First-principles data

ZnCd2Hg3S3Te3 (Cm), -0.5% biaxial strain in the (001) plane; r²SCAN; strain energy E$_s$: 0.393 meV atom⁻¹; average in-plane normal stress (+ tensile, − compressive): -0.430 GPa
Mo$_4$SSe$_4$Te$_3$ (P3m1, no. 156), under biaxial strain of +2% in the (0001) plane; r2SCAN+rVV10; strain energy E$_s$: 10.34 meV atom⁻¹; average in-plane normal stress (+ tensile, − compressive): 3.644 GPa
MgLi (P$\bar{6}$m2, no. 187), +1.5% biaxial strain in (10$\bar{1}$0), no Poisson relaxation; MEAM (force field); strain energy E$_s$: 1.224 meV atom⁻¹; average in-plane normal stress (+ tensile, − compressive): 0.613 GPa
spinel V$_3$O$_4$, under biaxial strain of -1.2% in the (001) plane; MACE-MPA-0 (machine-learned potential); strain energy E$_s$: 1.646 meV atom⁻¹; average in-plane normal stress (+ tensile, − compressive): -1.907 GPa
willemite-II silicon nitride, -1% strain applied along the [001] axis; GGA-PBE; strain energy E$_s$: 0.756 meV atom⁻¹; uniaxial stress (+ tensile, − compressive): -2.404 GPa
ZrSiO4 (F-43m), -1% biaxial strain in the (110) plane; GGA-PBEsol; strain energy E$_s$: 1.545 meV atom⁻¹; average in-plane normal stress (+ tensile, − compressive): -1.033 GPa
Pb$_2$Cs$_2$Br$_5$I (Cmmm, no. 65), under biaxial strain of -0.8% in the (010) plane; PET-OMat-S (machine-learned potential); strain energy E$_s$: 0.829 meV atom⁻¹; average in-plane normal stress (+ tensile, − compressive): -0.374 GPa
Na3Li2F5 (R-3m), +4.5% uniaxial strain along [0001], other dimensions held; GGA-PBEsol; strain energy E$_s$: 6.195 meV atom⁻¹; uniaxial stress (+ tensile, − compressive): 4.786 GPa
B2AsSb (P-4m2), +2% biaxial strain in the (001) plane, other dimensions held; LDA; strain energy E$_s$: 11.03 meV atom⁻¹; average in-plane normal stress (+ tensile, − compressive): 5.531 GPa
monoclinic silver carbonate, +4.5% biaxial strain in (100), no Poisson relaxation; vdW-DF-C09; strain energy E$_s$: 32.26 meV atom⁻¹; average in-plane normal stress (+ tensile, − compressive): 8.156 GPa
2H-aluminum nitride, under biaxial strain of -0.8% in the (10$\bar{1}$0) plane; MEAM (force field); strain energy E$_s$: 1.231 meV atom⁻¹; average in-plane normal stress (+ tensile, − compressive): -2.377 GPa
NaLi2Bi3S6 (C2/m), +3% biaxial strain in the (010) plane; MACE-MPA-0 (machine-learned potential); strain energy E$_s$: 9.571 meV atom⁻¹; average in-plane normal stress (+ tensile, − compressive): 2.136 GPa
zinc telluride (ZnTe) (F$\bar{4}$3m, no. 216), under biaxial strain of +1% in the (111) plane; LDA; strain energy E$_s$: 1.538 meV atom⁻¹; average in-plane normal stress (+ tensile, − compressive): 1.127 GPa
manganese(II,III) oxide (Mn$_3$O$_4$) (I4$_1$/amd, no. 141), under biaxial strain of +2% in the (100) plane; GGA-PBEsol (remark: not the ground state; doubtful); strain energy E$_s$: 6.112 meV atom⁻¹
Sn$_5$Ge$_2$Si$_3$ (R3m, no. 160), +1.5% strain applied along the [0001] axis; GFN1-xTB (tight binding); strain energy E$_s$: 1.240 meV atom⁻¹; uniaxial stress (+ tensile, − compressive): 1.034 GPa
cubic aluminum arsenide, -1.5% strain applied along the [111] axis; GFN1-xTB (tight binding); strain energy E$_s$: 1.480 meV atom⁻¹; uniaxial stress (+ tensile, − compressive): -1.430 GPa
PbSnSSe (R3m), +2% biaxial strain in the (0001) plane; PET-MAD-S 1.6 (machine-learned potential); strain energy E$_s$: 4.354 meV atom⁻¹; average in-plane normal stress (+ tensile, − compressive): 1.297 GPa
Ti$_2$SiGe$_3$ (C222, no. 21), under biaxial strain of -1% in the (001) plane; GGA-PBEsol; strain energy E$_s$: 2.858 meV atom⁻¹; average in-plane normal stress (+ tensile, − compressive): -3.027 GPa
SnGeSi (Imm2), +3% uniaxial strain along [100]; r²SCAN; strain energy E$_s$: 7.347 meV atom⁻¹; uniaxial stress (+ tensile, − compressive): 3.066 GPa
HgGa (P2$_1$3, no. 198), uniaxial ε_[001] = +2%, ε$_⊥$ = 0; GGA-PBE (remark: doubtful); strain energy E$_s$: 0.526 meV atom⁻¹
AlInN$_2$ (P3m1, no. 156), +1% biaxial strain in (0001), no Poisson relaxation; PET-OMAD-S (machine-learned potential); strain energy E$_s$: 3.004 meV atom⁻¹; average in-plane normal stress (+ tensile, − compressive): 3.618 GPa
3C-silicon carbide (F$\bar{4}$3m, no. 216), under biaxial strain of +2.25% in the (110) plane; GFN1-xTB (tight binding); strain energy E$_s$: 15.96 meV atom⁻¹; average in-plane normal stress (+ tensile, − compressive): 9.774 GPa
YKS$_2$ (R$\bar{3}$m, no. 166), under biaxial strain of -1.5% in the (0001) plane; GGA-PBE; strain energy E$_s$: 3.816 meV atom⁻¹; average in-plane normal stress (+ tensile, − compressive): -1.587 GPa
hexagonal tungsten disilicide, +2% biaxial strain in (11$\bar{2}$0), no Poisson relaxation; r²SCAN; strain energy E$_s$: 18.84 meV atom⁻¹; average in-plane normal stress (+ tensile, − compressive): 10.80 GPa
Au$_6$PdPt (P4/mmm, no. 123), under biaxial strain of +2.4% in the (001) plane; MACE-MPA-0 (machine-learned potential); strain energy E$_s$: 5.161 meV atom⁻¹; average in-plane normal stress (+ tensile, − compressive): 1.798 GPa
SnZrSr$_2$O$_6$ (C2/m, no. 12), under biaxial strain of +1.5% in the (001) plane; SevenNet-0 (machine-learned potential); strain energy E$_s$: 4.827 meV atom⁻¹; average in-plane normal stress (+ tensile, − compressive): 3.643 GPa
NbTl$_3$Se$_4$ (I$\bar{4}$3m, no. 217), under biaxial strain of +1% in the (110) plane; GGA-PBE; strain energy E$_s$: 0.414 meV atom⁻¹; average in-plane normal stress (+ tensile, − compressive): 0.231 GPa
Al$_2$CaGe$_2$ (P$\bar{3}$m1, no. 164), -0.8% strain applied along the [0001] axis; PET-OMAD-S (machine-learned potential); strain energy E$_s$: 0.387 meV atom⁻¹; uniaxial stress (+ tensile, − compressive): -0.626 GPa
Ti$_2$Sc$_2$O$_7$ (C2/m, no. 12), under biaxial strain of +0.75% in the (010) plane; GGA-PBEsol; strain energy E$_s$: 0.881 meV atom⁻¹; average in-plane normal stress (+ tensile, − compressive): 1.603 GPa
Sn$_2$Ge$_2$SSe$_3$ (Pm, no. 6), under biaxial strain of -2% in the (001) plane; rev-vdW-DF2; strain energy E$_s$: 5.930 meV atom⁻¹; average in-plane normal stress (+ tensile, − compressive): -1.906 GPa
GaInN$_2$ (P3m1, no. 156), +2% biaxial strain in (0001), no Poisson relaxation; GGA-PBEsol; strain energy E$_s$: 10.95 meV atom⁻¹; average in-plane normal stress (+ tensile, − compressive): 6.478 GPa
ZnMg$_2$O$_3$ (P$\bar{3}$m1, no. 164), -2% strain applied along the [0001] axis; rigid-ion Morse (force field); strain energy E$_s$: 3.201 meV atom⁻¹; uniaxial stress (+ tensile, − compressive): -5.409 GPa